Computed values

Task: estimate the GW (G0W0@PBE) result for Ga4Se3S (space group P3m1).
Answer: calculated bandgap energy 1.85 eV

Task: estimate the DFT (r2SCAN) result for monoclinic ordered Hf₀.₅Ti₀.₅O₂ (space group Pc, #7) (ε_[001] = -1.5%, uniaxial).
Answer: volume 10.6 Å^3/atom

Q: What does PET-OMat-S (machine-learned potential) give for monoclinic Al₃AsSb₂ (space group Cc, #9)?
A: The arithmetic mean of the Voigt and Reuss shear moduli is 31.71 GPa, the Hill-averaged Young's modulus is 79.43 GPa, the highest phonon frequency at q = 0 for the cell used in the calculation is 327.3 cm^-1, the relative energy E_rel (reference: Imm2 ordering) is -2.272 meV atom⁻¹, the polycrystalline Poisson's ratio ν (Hill average) is 0.253 and the empirical Vickers hardness estimate is 4.788 GPa.

Task: estimate the DFT-PBEsol result for orthorhombic ordered Hf₀.₂₅Ti₀.₇₅Si (space group Pmmm, #47) (biaxially strained by +1% in the (010) plane).
Answer: first-shell Hf bond distance (max.) 2.877 Å and out-of-plane strain normal to (010) -1.491 %

Q: What does HSE06@PBE give for trigonal SbBN₂ (space group P3̄m1, #164) (ε_[0001] = +4.5%, uniaxial)?
A: The calculated bandgap energy is 2.36 eV.

Q: What does PET-MAD-S 1.6 (machine-learned potential) give for orthorhombic potassium niobium oxide (space group Amm2, #38) (strained +1.5% in shear between [001] and [010])?
A: The E_strain is 0.287 meV atom⁻¹ and the shearing stress is 0.399 GPa.

Task: estimate the DFT-PBEsol result for SrBi2TiO6 (space group R32).
Answer: volumetric mass density 6.686 g/cm³, mean nearest-neighbor separation 2.058 Å, lattice constant a 6.018 Å, c lattice constant 15.43 Å and ⟨d_NN⟩ (Bi site, 6-fold coordination) 2.368 Å

Task: estimate the DFT-PBEsol result for Ti2WN3 (space group I4/mmm).
Answer: electronic density of states near the Fermi level (within about 0.2 eV) 0.492 states/eV per atom

Q: What does DFT-PBEsol give for PtSeTe (space group P3m1) (+2% uniaxial strain along [1-100])?
A: The electronic density of states near the Fermi level (within about 0.2 eV) is 0.343 states/eV per atom and the mean Fermi speed is 5.153 10⁵ m/s.

Task: estimate the DFT-PBEsol result for orthorhombic WRe (space group Cmmm, #65) (biaxially strained by +2% in the (100) plane).
Answer: lattice constant a 3.045 Å, b 4.524 Å, c lattice constant 4.483 Å, volumetric mass density 19.90 g/cm³, mean nearest-neighbor separation 2.710 Å and minimum first-shell distance around W 2.710 Å

Q: What does PET-OMat-S (machine-learned potential) give for Ir7Ni (space group C2/m) (-1.2% biaxial strain in the (100) plane)?
A: The volume is 13.9 Å^3/atom.

Task: estimate the optB88-vdW result for CuAu-ordered GaSb₀.₅As₀.₅ (biaxially strained by +0.8% in the (100) plane) (remark: without LO-TO splitting).
Answer: maximum zone-center phonon frequency (no LO-TO splitting) 233 cm^-1

Q: What does DFT-PBEsol give for In4Ga2As3Sb3 (space group Amm2)?
A: The formation energy is 0.00 eV per atom.

Q: What does PET-MAD-S 1.6 (machine-learned potential) give for trigonal ordered Hg₀.₅Zn₀.₅S (space group P3m1, #156) (ε_[0001] = +1.6%, uniaxial) (remark: without LO-TO splitting)?
A: The maximum zone-center phonon frequency (no LO-TO splitting) is 317 cm^-1.

Task: estimate the DFT (LDA) result for rhombohedral Hf₂Zr₂Ti₃N₇ (space group R3m, #160).
Answer: formation energy -2.16 eV per atom

Task: estimate the DFT (LDA) result for orthorhombic Mn₂PtPdNi₄ (space group Pmmm, #47).
Answer: electronic density of states near the Fermi level (within about 0.2 eV) 1.115 states/eV per atom, near-E_F spin polarization 14.06 % and largest local spin magnetic moment μ_spin 3.118 μ_B